DFT results

r2SCAN meta-GGA gives a self-supporting film (orientation (110), thickness 0.42 nm) of cubic OsAl [Pm$\bar{3}$m] (at 300 K, for charge transport in the [1$\bar{1}$0] direction in a slab of 2 atomic planes) (remark: not checked against measurements) a ballistic conductance per width (Fermi level shifted by -0.2 eV) of 6.99 G₀/nm, a ballistic conductance per width (Fermi level shifted by -0.1 eV) of 7.10 G₀/nm, a ballistic conductance per width (Fermi level shifted by +0.1 eV) of 7.34 G₀/nm and a ballistic conductance per width (Fermi level shifted by +0.2 eV) of 7.26 G₀/nm.
harmonic transition-state theory on RPBE//rev-vdW-DF2 predicts that the reaction SiH2Cl2* → SiH2Cl* + Cl* on Si-terminated PtSi(011) (axes b < a < c) precovered with 3.8 CH2CHCH2 per nm² (surface cell area 1.58 nm²) (remark: the barrier may be too high, as the path starts above the reactants' lowest state; the layer rearranges into a higher form than its reference, and a lower one may exist) has a log10 of the backward rate constant in s⁻¹ (300 °C, per site at unit coverages) of -2.9 and a log10 of the reaction probability per collision from the gas (300 °C, if the layer doesn't block it) of -19.9.
HSE06 on r2SCAN geometries gives an H on metal at an O vacancy holding two H (charge +2) in amorphous In-Ga-Zn oxide (In:Ga:Zn = 3:2:1) (remark: such values missed their lab check, which had only other elements; a learned potential made the glass) a size of the quadrupole coupling C_Q of ²H (mean over 8 sites) of 0.065 MHz, a size of the quadrupole coupling C_Q of ²H (lowest of 8 sites) of 0.021 MHz, a size of the quadrupole coupling C_Q of ²H (highest of 8 sites) of 0.090 MHz and a scatter (1σ) of the size of the quadrupole coupling C_Q of ²H (over 8 sites) of 0.021 MHz.
HSE06 ΔSCF on r2SCAN geometries predicts that a random atom in gallium zinc oxide (amorphous, 2 Ga per 1 Zn) (no defects introduced) (remark: not checked against measurements; a learned potential made the glass) has a core-level O 1s binding-energy shift (relative to its element's mean in the defect-free film, mean over the 4 sites where it's bonded to 1 Ga and 3 Zn) of 0.03 eV, a core-level Zn 2p binding-energy shift (relative to its element's mean in the defect-free film, mean over 16 sites) of -0.06 eV, a core-level Zn 2p binding-energy shift (relative to its element's mean in the defect-free film, lowest of 16 sites) of -0.31 eV, a core-level Zn 2p binding-energy shift (relative to its element's mean in the defect-free film, highest of 16 sites) of 0.45 eV and a scatter (1σ) of the core-level Zn 2p binding-energy shift (over 16 sites) of 0.21 eV.